First-principles data

Task: estimate the DFT (r2SCAN) result for the (010) surface of BiMg2VO6 [Cmcm] (ending in 2 O over V, from the bulk band edges).
Answer: CBM depth below vacuum 4.87 eV